* tetragonal MgHf4Zn5(110) (No. 123), 9.1 Å film: r2SCAN meta-GGA avg. NN distance r_NN 2.786 Å, vertical distance between the film's topmost and bottommost nuclei 7.324 Å, minimum interatomic distance 2.736 Å